* bond-breaking step Ir(CH₂CHCH₂)(CO)₃* → Ir(CH₂CCH₂)(CO)₃* + H* on oxygen-precovered iridium (211), 7.7 O nm⁻², slab area 1.82 × 10⁻¹⁴ cm² per cell: optB88-vdW//rev-vdW-DF2 (remark: the same calculation in rev-vdW-DF2 missed its lab check on clean surfaces' barriers; an adsorbed state may be short-lived; it may split as it lands; the barrier may be too high, as the path starts above the reactants' lowest state) activation barrier from the adsorbed reactant 0.92 eV
* CH₃OH* → CH₂OH* + H* step on the (0001) facet of Ru precovered with 1.3 DMBD per nm², 1.59 nm² cell, dmbd: 2,3-dimethylbutadiene: RPBE//rev-vdW-DF2 activation barrier from the adsorbed reactant 0.95 eV, reverse activation barrier from the separately adsorbed products 0.87 eV